Simulation summary

rev-vdW-DF2 gives hexagonal tungsten triselenide in P6/mmm an E_f of 0.27 eV atom⁻¹.

DFT (r2SCAN) predicts that orthorhombic CuPd₃Sn₂ in Immm has an E_f of -0.35 eV atom⁻¹.

PET-OMat-S (machine-learned potential) predicts that cubic manganese aluminum in Pm-3m (remark: not the ground state) has an E_f of -0.27 eV atom⁻¹. Experimentally, MnAl (phase not stated) has a formation enthalpy of -43.4 kJ/mol.

DFT (PBE) predicts that PbTiO3 in R3m has an E_f of -2.32 eV atom⁻¹. When PbTiO3 (macedonite, P4mm) is measured, the formation enthalpy is -1198.7 kJ/mol, or -2.4847 eV/atom (298.15 K).

MACE-MPA-0 (machine-learned potential) gives PdPt in Imma an E_f of -0.04 eV atom⁻¹.

MACE-MPA-0 (machine-learned potential) gives rhombohedral Se₈Ta₃ in R-3 an E_f of -0.39 eV atom⁻¹.

PET-OMAD-S (machine-learned potential) predicts that orthorhombic Al₂As₃In₄Sb₃ in Pmm2 has an E_f of -0.15 eV atom⁻¹.

LAK predicts that trigonal Hf₃S₃Se₅Sn in P3m1 (remark: doubtful: it includes the strain energy of another functional's geometry) has an E_f of -1.30 eV atom⁻¹.

DFT (PBE) gives orthorhombic CrMnZr in Amm2 an E_f of -0.11 eV atom⁻¹.

DFT (r2SCAN) predicts that monoclinic Co₆Nb₃PtW₃ in Cm (remark: doubtful: it includes the strain energy of another functional's geometry) has an E_f of -0.04 eV atom⁻¹.

DFT (PBEsol) gives Re3MoO12 in Cmmm (remark: doubtful: it includes the strain energy of another functional's geometry) an E_f of -1.80 eV atom⁻¹.

PET-OMat-S (machine-learned potential) predicts that rhombohedral GaInPSb in R3m has an E_f of -0.08 eV atom⁻¹.